Simulation summary

amorphous Ga-Zn oxide (Ga:Zn = 5:1), O atom (bonded to 2 Ga and 1 Zn at 1.80 to 2.05 Å), defect-free, quenched sample 6
functional: r2SCAN with semicore states
remark: such values missed their lab check; a learned potential made the glass; the sign means little, as η is near 1
¹⁷O quadrupole coupling constant (C_Q): 5.44 MHz

aqueous equilibrium [Co(C2H4NO2)2(H2O)2] + C2H4NO2⁻ ⇌ [Co(C2H4NO2)3]⁻ + 2 H2O, ligand, in any protonation state: glycinate
functional: PBE0-D3(BJ)/SMD//B3LYP-D4 with no outer waters
remark: the same calculation in ωB97M-V/SMD missed its lab check; the method's mean absolute error on like measurements is 10.0 log units
decadic logarithm of the complexation constant at 25 °C: 9.8

Ge(111), with one H on each top Ge atom, reaction Ge-H* + AlMe3 → Ge-AlMe2* + CH4 (ligand exchange on a hydrogen-ended surface), A = 1.25 nm² per surface cell
functional: r2SCAN+rVV10
R(H-C) in the transition-state geometry, new bond: 1.61 Å
R(Al-Ge) in the transition-state geometry, new bond: 2.81 Å
transition-state interatomic distance of the Ge–H bond broken in the reaction: 1.84 Å
transition-state interatomic distance of the Al–C bond broken in the reaction: 2.09 Å
lower bound on the imaginary vibrational wavenumber of the transition state: 958 1/cm

atomic F on the W(110) surface, the most weakly bound atom of an adsorbed layer of 10.5 F atoms/nm² (6 per cell), with the others left on the surface, most stable site
functional: rev-vdW-DF2
largest F-induced displacement of a host atom (all F atoms in the cell combined): 0.16 Å
host-lattice strain energy per cell due to all F atoms: 0.55 eV

cubic Y2O3 (Ia-3), Ca on Y's site, charge 0, spin 1/2, on the Y site with 6 O at a mean 2.28 Å, about C1 symmetry, nucleus: O with 4 Y at 2.27 to 2.35 Å, 2.82 Å from the atom with the most spin
functional: DD-PBE0 on HSE06 geometries
remark: a lower, rearranged state exists
isotropic hyperfine interaction with the oxygen-17 nucleus: -9.09 MHz
¹⁷O anisotropic HFCC A_aniso (A∥ = A_iso + 2A_aniso): -11.7 MHz
¹⁷O quadrupole coupling constant: -1.70 MHz
Voronoi spin population of the atom: 0.068 electrons

Mo (Im-3m), vacancy-mediated iridium diffusion, on the Mo sublattice, in a pair with one Mo vacancy
functional: PBEsol on r2SCAN geometries
remark: not checked against measurements
activation energy for migration in three dimensions: 1.14 eV
peak energy of the highest impurity–vacancy exchange step, measured from the most strongly bound impurity–vacancy pair: 0.99 eV
solute–vacancy binding energy (positive = attractive): 0.53 eV

Σ5 (001) twist grain boundary in CsCl-type IrAl
functional: r2SCAN
remark: not checked against measurements; a lower structure may exist
W_sep (to plain, relaxed crystal faces): 4.83 J m⁻²

hydroxylated α-Al2O3(0001) (15.3 bridging OH/nm²), Cl atom (in Cl2OV; bonded to V; accepting an H bond from O; Cl-V 2.29 Å) of the adsorbed product of the step O-H* + VOCl3 → O-VOCl2* + HCl, surface coverage 0.73 nm⁻²
functional: HSE06 ΔSCF on r2SCAN+rVV10 geometries
remark: not checked against measurements; the product may have lower forms
Cl 2p3/2 binding energy shift relative to Cl bonded to V in gas-phase VOCl3: -4.08 eV

the aqueous cleavage of the Si-C bond of SiF3-CH2SiH3 (a cluster model of SiC or SiCO) by water (helped by NH3), 3 further explicit waters, etchant at 1 mol/L, associative path
functional: ωB97M-V/SMD//B3LYP-D4
remark: this method missed its lab check
free energy of activation ΔG_act (25 °C, max. rise from reactants or any prior minimum): 135.2 kJ/mol
log10 of the pseudo-first-order Eyring rate constant per bond in s⁻¹ at 25 °C and 1 mol/L etchant: -10.9
common logarithm of the per-bond second-order rate constant k2 in L mol⁻¹ s⁻¹ (Eyring theory, 25 °C, infinite dilution): -7.7

reaction Ni(CH3C(O)CHC(CH2)O)(acac)* → Ni(acac)* + CH3C(O)CHC(CH2)O* on Al-terminated Ni2Al3(10-11), acac: acetylacetonate
functional: harmonic transition-state theory on optB88-vdW//rev-vdW-DF2
remark: the same calculation in rev-vdW-DF2 missed its lab check on barriers; the barrier may be far too high, as the path may not begin at the reactant's lowest pose
log10 kf(200 °C) in s⁻¹: 3.7
log10 kf(300 °C) in s⁻¹: 5.4
log10 kf(400 °C) in s⁻¹: 6.5
log10(k_rev/s⁻¹) at 300 °C, per site at unit coverages: -10.8

diamond cubic Si (Fd-3m), complex formed by a carbon interstitial defect and a substitutional nitrogen atom, net magnetization 0 μB (q = +1), 1 μB (q = 0)
functional: HISS
remark: such values missed their lab check
emission FWHM at 0 K for hole capture in charge state 0: 0.20 eV

β-Ga2O3, iron at the gallium position, Ga octahedral site, q=+1, 2 unpaired spins
functional: PBEsol (partly with r2SCAN force constants) + T-matrix
remark: not checked against measurements; the defect's scattering is probably a little low; a charged defect's resonance can depend on the cell's size; leaves out scattering by the defect's spin or reorientation; the change in the bonds probably reaches beyond the atoms calculated; sensitive to a small gap between the defect's levels
lowest-lying phonon scattering resonance frequency, phase-shift derived, sharp or broad: 4.9 THz

amorphous In-Ga oxide (In:Ga = 1:2), O atom (bonded to 3 Ga at 1.84 to 1.90 Å), defect-free, quenched sample 5
functional: LAK on r2SCAN geometries
remark: such values missed their lab check; a learned potential made the glass
¹⁷O quadrupole coupling constant (C_Q): 6.44 MHz

unsupported (111) nanosheet comprising 6 cationic layers of m-ZrO2 (P21/c), unpassivated, 49 Å² cell containing 2 Gd_Zr and 1 oxygen vacancy, dopants in the first cation layer at the surface
functional: one-shot HSE06 on r2SCAN+rVV10 orbitals and geometries
remark: not checked against measurements; the k-mesh can miss a band edge; 4f levels left out
depth of the valence band maximum below the vacuum level of the face near the dopants: 7.37 eV
IP (far surface): 7.64 eV
EA (surface nearest the dopants): 2.20 eV
depth of the conduction band minimum below the vacuum level of the far face: 2.47 eV
calculated band gap Eg (counting any surface states): 5.17 eV

reaction Rh(C2H4)2(acac)* → Rh(C2H4)2* + acac* on Rh(211) precovered with 7.9 O per nm², 1.78 nm² cell, acac: acetylacetonate
functional: r2SCAN+rVV10//rev-vdW-DF2
remark: the same calculation in rev-vdW-DF2 missed its lab check on clean surfaces' barriers; the surface itself rearranges; the barrier may be too high, as the path starts above the reactants' lowest state; the saddle has no imaginary mode on a rigid slab; the layer rearranges into a higher form than its reference, and a lower one may exist; DFT didn't follow the whole path; the slab's lower magnetic state isn't used
energy barrier for the surface reaction from the adsorbed initial state: 1.37 eV

(Ba, Mo) co-doped monoclinic HfO2 (P21/c) with 3.12% Ba and 3.12% Mo on the cation sites, zero external stress, random alloy modelled by one Hf30BaMoO64 SQS
functional: r2SCAN+rVV10
effective CN of Ba: 6.6
average bond length of Ba: 2.470 Å
effective CN of Hf: 6.7
average bond length of Hf: 2.127 Å
effective CN of Mo: 6.0
average bond length of Mo: 1.964 Å

aqueous cleavage of the Si-H bond of SiH2(CH3)-H (a cluster model of hydrogen-rich SiC or SiCO) by water, adduct-free direct route in pure H₂O, 3 explicit waters in addition to the reactants
functional: ωB97M-V/SMD//B3LYP-D4
remark: this method missed its lab check; the change with temperature is unreliable
free energy of activation ΔG_act (80 °C, max. rise from reactants or any prior minimum): 147.4 kJ/mol
log10 of the Eyring rate constant per bond (s⁻¹) in pure water at 80 °C: -8.9
free energy of activation ΔG_act (160 °C, max. rise from reactants or any prior minimum): 160.1 kJ/mol
log10 of the Eyring rate constant per bond (s⁻¹) in pure water at 160 °C: -6.4

the reaction Cu(CF2C(O)CHC(CF3)O)(hfac)* → Cu(CF2C(O)CHC(CF3)O)* + hfac* on Al/Cu-terminated η2-CuAl(001) (axes b < c < a), hfac: hexafluoroacetylacetonate
functional: r2SCAN+rVV10//rev-vdW-DF2
remark: this method puts whole depositions too far uphill
ΔE of reaction with adsorbates at infinite separation: -0.53 eV

gaseous Ir(iPr-amd), name: (N,N'-diisopropylacetamidinato)iridium
functional: binary-encounter-Bethe (BEB) theory on G0W0 levels//ωB97X-D3(BJ)
remark: not checked against measurements
total electron-impact ionization cross section at 50 eV: 37.8 Å²
total electron-impact ionization cross section at 70 eV: 39.1 Å²
total electron-impact ionization cross section at 100 eV: 37.5 Å²
total electron-impact ionization cross section at 200 eV: 29.3 Å²
total electron-impact ionization cross section at 500 eV: 17.0 Å²
total electron-impact ionization cross section at 1000 eV: 10.3 Å²

α-cristobalite SiO2(101) with 4.9 single silanols per nm², reaction O-Cu(acac)* + H2 → O-CuH* + Hacac (co-reactant's ligand exchange; following O-H* + Cu(acac)2 → O-Cu(acac)* + Hacac; the grafted Cu is bonded to one O of the surface), 1.63 nm² cell
functional: transition-state theory on ωB97M-V//r2SCAN+rVV10
remark: r2SCAN+rVV10 missed its lab check on barriers; the products lie above the transition state
base-10 logarithm of the per-site rate (s⁻¹, per free site) of barrier crossing from the gas at 1 Torr and 100 °C: -13.9
base-10 logarithm of the per-site rate (s⁻¹, per free site) of barrier crossing from the gas at 1 Torr and 200 °C: -10.3
base-10 logarithm of the per-site rate (s⁻¹, per free site) of barrier crossing from the gas at 1 Torr and 300 °C: -7.9
base-10 logarithm of the per-site rate (s⁻¹, per free site) of barrier crossing from the gas at 1 Torr and 400 °C: -6.2

ferroelectric orthorhombic HfO2, complex formed by fluorine at the oxygen position and carbon at the oxygen position, charge +2, spin 1/2, on the O site with 3 Hf at a mean 2.10 Å and the O site with 3 Hf at a mean 2.10 Å, about C1 symmetry, nucleus: C with 1 O at 1.43 Å and 4 Hf at 2.17 to 2.85 Å, part of the defect and with the most spin
functional: r2SCAN on HSE06 geometries
remark: the electron may be partly the host's own; in a test radical the isotropic part was over 25% off the all-electron value
carbon-13 contact hyperfine coupling: 91.1 MHz
axial component b of the carbon-13 hyperfine tensor (A∥ = a + 2b): 59.8 MHz

gas-phase abstraction Ni(tmeda)Cl2 + NH2 → Ni(CH3N(CH3)CH2CHN(CH3)CH3)Cl2 + NH3, tmeda: tetramethylethylenediamine
functional: ωB97M-V//ωB97X-D3(BJ)
remark: this method missed its lab check on activation energies; spin-contaminated
enthalpy of activation at 298 K (doublet pathway, from separated reactants): 104.8 kJ/mol

hydroxylated m-ZrO2(001) [7.5 bridging OH nm⁻², 5.6 OH nm⁻² → Br], surface area of 1.07 nm² per cell
functional: rev-vdW-DF2//r2SCAN+rVV10
surface-modification-induced change in vacuum level relative to the electrostatic potential at the slab center: 1.40 eV

rutile TiO2 (P42/mnm), osmium at the titanium position, charge +1, spin 3/2, about D2h symmetry, nucleus: O with 3 Ti at 1.95 to 1.96 Å, 4.08 Å from the atom with the most spin, mean of 8 alike
functional: r2SCAN on HSE06 geometries
remark: in a test radical the isotropic part was over 25% off the all-electron value
isotropic hyperfine interaction with the oxygen-17 nucleus: -0.24 MHz
¹⁷O anisotropic HFCC A_aniso (A∥ = A_iso + 2A_aniso): -0.25 MHz

zinc-blende BP (F-43m), Na on B's site, charge +1, 1 unpaired electron, Na relaxed off the site, no free-carrier scattering
functional: r2SCAN + T-matrix and Boltzmann transport
remark: this method missed its lab check on dopants that give free carriers; leaves out scattering by the defect's spin or reorientation; rough, as its spin state depends on the k-points; rough, as an atom is too loosely held to be harmonic; its structure depends on the supercell's size
threshold defect concentration (10% decrease in lattice thermal conductivity κ_lat, 300 K): 1.3e+18 per cm³
threshold defect concentration (50% decrease in lattice thermal conductivity κ_lat, 300 K): 2.6e+19 per cm³

CH3CH(CH3)OH* dissociation to CH3CH(CH3)O* and H* on the PhEt-covered Ru(0001) surface (1.3 PhEt/nm²), 1.59 nm² cell, PhEt: ethylbenzene
functional: harmonic transition-state theory on optB88-vdW//rev-vdW-DF2
remark: the same calculation in rev-vdW-DF2 missed its lab check on clean surfaces' barriers; may be too fast, as any rise to the separated fragments isn't counted
log10 kf(200 °C) in s⁻¹: 8.2
log10 kf(300 °C) in s⁻¹: 9.0
log10 kf(400 °C) in s⁻¹: 9.6

8-formula-unit BaTiO3 perovskite supercell with 2 La substituted for Ba and 2 Sc for Ti, one SQS configuration, stress-free cell, SG Cm, axes ordered a ≤ b ≤ c (pseudocubic), single domain, 0 K, fixed strain
functional: LDA
remark: the same calculation in r2SCAN+rVV10 missed its lab check; the cell is polar, so this may be a frozen ferroelectric's response
mean static relative permittivity: 79.4
static dielectric constant along a: 128
total (electronic + ionic) dielectric constant along b: 55.4
static k value in the c direction: 55.4

planar-constrained hexagonal h-BeO with 41.7% of the cations replaced by Mg, zero external stress, random alloy modelled by one Be28Mg20O48 SQS
functional: r2SCAN+rVV10
remark: not checked against measurements
energy referenced to the wurtzite polymorph: 165.6 meV per formula unit

ZrB2 (P6/mmm), one added atom of iron, in a B site, the original B pushed off it
functional: optB86b-vdW on r2SCAN geometries
local magnetic moment on Fe: 0.18 μ_B

a-In-Zn-O (cation ratio In:Zn = 1:3), In atom (with a share of the trapped electrons; neighbours O at 2.12, 2.17, 2.25 and 2.30 Å; nearest metal In at 2.85 Å; 4.11 Å from the defect) at interstitial H (charge -1; as a hydroxyl; nearest metals Zn at 2.5 Å, In at 2.5 Å, Zn at 2.6 Å, In at 2.7 Å and Zn at 2.7 Å)
functional: r2SCAN
remark: not checked against measurements; a learned potential made the glass; it may ionize in a larger cell; metals trap two of the electrons, and in HSE06 such forms are almost never as stable as charge +1; without the cell's charged background, about 0.2 eV higher per unit of positive charge; with the core hole its sign may differ
In 1s binding energy shift in the initial-state approximation, relative to the In mean in the pristine film: 0.04 eV
initial-state In 1s core-level shift (CLS) from the same atom's binding energy in the pristine structure: -0.02 eV

amorphous In-Ga-Zn-O (In:Ga:Zn = 3:2:1), Zn atom (neighbours O at 1.92, 1.97, 1.97 and 2.14 Å; nearest metal Zn at 2.98 Å), pristine, quenched model 3
functional: HSE06 ΔSCF on r2SCAN geometries
remark: not checked against measurements; a learned potential made the glass
zinc 2p core-level binding energy minus its mean value in the film without defects: -0.10 eV

MoC (P-6m2), Pd on C's site, rich limits set by the pure elements or spontaneous vacancies, ignoring other compounds
functional: RPBE on r2SCAN geometries
remark: not checked against measurements
solution energy of Pd under Mo-rich conditions, relative to bulk Pd: 6.35 eV
solution energy of Pd under C-rich conditions, relative to bulk Pd: 6.72 eV